| crystal | space group | case | method | remark | result | measured |
|---|---|---|---|---|---|---|
| ordered In0.5Ga1.5O3 | P-1, no. 2 | - | r²SCAN, from the elastic constants | - | longitudinal elastic wave velocity of the polycrystalline aggregate 6.49 km/s; S-wave velocity V_S of the polycrystalline aggregate 3.38 km/s; elastic Debye temperature 495 K | - |
| Fe7Al | I4/mmm | - | r2SCAN | - | net spin moment 2.2 μ_B/atom | - |
| Th4Ge3Se | I4/mmm, no. 139 | - | r²SCAN+rVV10 | - | enthalpy of formation -1.2 eV atom⁻¹ | - |
| TmPt2Cu | P4/mmm | (111) surface | RPBE | on (111), nearest to Pt | RPBE activation energy for H2 dissociation from the gas phase 0.32 eV; RPBE energy of the H2 dissociation transition state relative to the gas-phase molecule and clean surface 0.32 eV | - |
| IrFeZr | Imma, no. 74 | (001) face | r2SCAN | - | electron work function 3.7 eV | - |
| CaSbO3 | R3, no. 146 | (01-12) face | r2SCAN | may be polar | surface energy 0.6 J/m^2 | - |
| Cu2La3Si3 | Cmcm, no. 63 | - | r2SCAN | - | elongation of the equilibrium morphology 1.1; equilibrium morphology flatness 1.13; dominant facet family's share of the equilibrium crystal shape (ECS) area 25 %; average surface energy of the equilibrium crystal shape 0.98 J/m^2; formation energy ΔE_f for a 5 nm crystallite -0.482 eV atom⁻¹; Wulff shape sphericity Ψ 0.92 | - |
| V2Ni21B6 | Fm-3m | (110) surface, no spin | r2SCAN | - | surface energy 2.7 J/m^2 | - |
| Mo3TiB4 | Amm2, no. 38 | - | r2SCAN | - | incompressibility 300 GPa | - |
| Ba2PbO4 | Pbam | - | r2SCAN | - | theoretical density 7.23 g/cm³; ΔE vs. competing phases 65 meV/atom; cohesive energy 4.74 eV atom⁻¹ | Ba2PbO4 (tetragonal, I4/mmm): density 7.34 g/cm³ |
| AlIn26P27 | F-43m, no. 216 | - | r²SCAN+rVV10 | - | enthalpy of formation -0.4 eV atom⁻¹ | - |
| Sn2Co21B6 | Fm-3m, no. 225 | (111) face | RPBE | - | DFT-RPBE adsorption energy E_ads of O -0.317 eV | - |
| HfVN2 | P63/mmc | - | r2SCAN | - | shear modulus μ 131 GPa; modulus of elasticity in tension 326 GPa | - |
| Na7Al2Sb5 | P21/m | - | r²SCAN+rVV10 | - | incompressibility 30 GPa | - |
| Sc3ZrO | P4/mmm | - | r2SCAN | - | enthalpy of formation -1.2 eV atom⁻¹ | - |
| PdFe64Si63 | Pm-3m, no. 221 | - | r2SCAN | - | theoretical density 6.94 g/cm³; ΔE vs. competing phases 24 meV/atom; cohesive energy 4.92 eV atom⁻¹; N(E_F) 0.13 per eV per atom | - |
| SnZnCu2Te2Se2 | C2, no. 5 | neutral selenium-site vacancy (VSe), Se-rich | r²SCAN+rVV10 | - | formation energy E_f 2.2 eV | - |
| CuCoO2 | P63/mmc | (10-10) surface, no spin | PBEsol | - | surface energy 1.2 J/m^2 | - |
| Ti2CN | R-3m | (10-14) surface | r2SCAN | - | r2SCAN energy change on adsorption of NH3 without dissociation -0.69 eV | - |
| Ta2ZrN | P4/nmm, no. 129 | (001) face | RPBE | - | DFT-RPBE adsorption energy E_ads of N 0.95 eV | - |
| LaNi2Si2 | I4/mmm | - | PBEsol | - | incompressibility 132 GPa | - |
| Ca4SiN4 | P21/c, no. 14 | - | HSE06 | - | computed minimum direct energy gap 2.46 eV | - |
| Sr11ZnV24O72 | Pm | - | r2SCAN | - | net spin moment 0.0 μ_B/atom | - |
| ZnTi2N | Cmcm, no. 63 | helium interstitial defect (He(i)) | r2SCAN | - | single-atom helium binding energy in the host -2.34 eV; ΔV_rel(He_i) 6.5 Å3; M_tot(host cell + one He atom) − M_tot(host cell) 0.00 μB | - |
| Ta8MnLa7O8N16 | P1, no. 1 | - | HSE06 | - | enthalpy of formation -1.9 eV atom⁻¹ | - |
| Fe3Mo3C | Fd-3m, no. 227 | - | r2SCAN | - | shear modulus μ 114 GPa; modulus of elasticity in tension 294 GPa | - |
| Bi3PbO7 | C2221, no. 20 | (001) face | r2SCAN | perhaps lowered by a distortion | surface energy 0.4 J/m^2 | - |
| Li3BaGe2 | C2/m | - | r2SCAN | - | mean atomic volume 21 Å³/atom | - |
| ZnY3N | Pm-3m, no. 221 | (100) face | the study of adsorption in HSE06 (starting from r²SCAN's structures) | - | H adsorption energy (HSE06) -0.87 eV | - |
| Mg16S15Br | I-43m, no. 217 | - | PBEsol | - | enthalpy of formation -1.3 eV atom⁻¹ | - |
| LaPd6Sn4 | P-6m2 | - | r2SCAN | - | incompressibility 124 GPa | - |
| B4C | Cm, no. 8 | - | HSE06 with spin-orbit coupling where it matters, averaged at 300 K, over all directions | - | HSE06 mean hole effective mass m_h* 0.56 mₑ | - |